diamond cubic Si (Fd-3m), gold substitutional adjacent to the hydrogen interstitial, spin state with total moment 1 μB for defect charge +1 and 2 μB for defect charge 0 / HISS + one-dimensional multiphonon theory with HSE06 coupling (remark: the spin is unsure; from an extrapolated curve; such values missed their lab check badly, and real capture can be far faster) / hole-capture cross section of the 0 charge state at 300 K, direct multiphonon process: 3.2e-15 cm²
m-HfO2, molybdenum interstitial, spin state with total moment 1 μB for defect charge -3 and 0 μB for defect charge -4 / HSE06 + one-dimensional multiphonon theory (remark: one charge is never the lowest (negative U); the repulsion is overstated; such values missed their lab check badly, and real capture can be far faster) / electron capture cross section by direct multiphonon emission at 300 K for the defect in charge state -3: 3.4e-24 cm² / electron capture cross section by direct multiphonon emission at 450 K for the defect in charge state -3: 2e-22 cm² / direct multiphonon rate coefficient for electron capture at T = 300 K into the defect with initial charge q = -3: 3.2e-17 cm³/s / activation energy of the electron capture cross-section near 300 K, charge state -3: 0.30 eV
4H-SiC, boron interstitial, spin state with total moment 1 μB for defect charge 0 and 0 μB for defect charge -1 / r2SCAN + one-dimensional multiphonon theory with HSE06 coupling (remark: one charge is never the lowest (negative U); other routes probably dominate; such values missed their lab check badly, and real capture can be far faster) / hole-capture cross section of the -1 charge state at 300 K, direct multiphonon process: 8.8e-20 cm²
InGaZnO4 (P2/m), interstitial F next to interstitial H, with its cations ordered, net spin 2 μB at charge +2 and 1 μB at charge +1 / HSE06 + one-dimensional multiphonon theory (remark: the same atoms are lower as another defect; from an extrapolated curve; other routes probably dominate; such values missed their lab check badly, and real capture can be far faster) / electron capture cross section by direct multiphonon emission at 300 K for the defect in charge state +2: 5e-23 cm² / electron capture cross section by direct multiphonon emission at 150 K for the defect in charge state +2: 1e-24 cm² / electron capture cross section by direct multiphonon emission at 450 K for the defect in charge state +2: 1.3e-21 cm² / direct multiphonon rate coefficient for electron capture at T = 300 K into the defect with initial charge q = +2: 1.2e-15 cm³/s / activation energy of the electron capture cross-section near 300 K, charge state +2: 0.20 eV
β-Si3N4, silicon on the nitrogen site adjacent to a nitrogen vacancy, on N bonded to 3 Si at 1.74 Å on average and N bonded to 3 Si at 1.74 Å on average, magnetization 0 μB per cell at charge -2 and 1 μB per cell at charge -3 / DD-r2SCAN + one-dimensional multiphonon theory with HSE06 coupling (remark: the repulsion is overstated; such values missed their lab check badly, and real capture can be far faster) / electron capture cross section by direct multiphonon emission at 300 K for the defect in charge state -2: 1.8e-19 cm²
hexagonal GaN, tungsten-on-gallium substitution, spin state with total moment 0 μB for defect charge +3 and 1 μB for defect charge +2 / HISS + one-dimensional multiphonon theory with HSE06 coupling (remark: from an extrapolated curve; other routes probably dominate; depends on where the coupling is taken; such values missed their lab check badly, and real capture can be far faster) / electron capture cross section by direct multiphonon emission at 300 K for the defect in charge state +3: 9.4e-23 cm²
alpha-quartz SiO2 (P3221), interstitial Au, net spin 1 μB at charge 0 and 0 μB at charge -1, in a metastable form at charge 0 / HSE06 + one-dimensional multiphonon theory (remark: one charge is never the lowest (negative U); from an extrapolated curve; other routes probably dominate; depends on where the coupling is taken; such values missed their lab check badly, and real capture can be far faster) / hole-capture cross section of the -1 charge state at 300 K, direct multiphonon process: 7.9e-22 cm² / hole-capture cross section of the -1 charge state at 150 K, direct multiphonon process: 3.5e-22 cm² / hole-capture cross section of the -1 charge state at 450 K, direct multiphonon process: 2.9e-21 cm² / hole trapping coefficient at 300 K via direct multiphonon emission, trap charge state -1 prior to capture: 4.5e-15 cm³/s / activation energy of the hole capture cross section near 300 K for charge state -1: 0.06 eV